In3Al3P2As4 (Cm), +1.6% biaxial strain in the (010) plane, other dimensions held by DFT (PBEsol) → directional harmonic mean hole mass ⟨1/mh*⟩⁻¹ 0.132 m₀, elastic strain energy 6.028 meV per atom, average of the two in-plane principal stresses (tension taken as positive) 2.408 GPa
ordered Mg0.4Zn0.6O (#119) by DFT (r2SCAN) → directional harmonic mean hole mass ⟨1/mh*⟩⁻¹ 1.010 m₀
ordered Sn0.75Si0.25O2 (#65), (100) biaxial strain, ε = +3% by DFT (PBE) → directional harmonic mean hole mass ⟨1/mh*⟩⁻¹ 1.691 m₀, average of the two in-plane principal stresses (tension taken as positive) 12.63 GPa
zincblende SnC by DFT (PBEsol) → directional harmonic mean hole mass ⟨1/mh*⟩⁻¹ 0.179 m₀, arithmetic mean of the Voigt and Reuss shear moduli 88.24 GPa, Young's modulus (Voigt–Reuss–Hill average) 217.3 GPa, elastic constant C11 210.0 GPa, elastic constant C12 97.12 GPa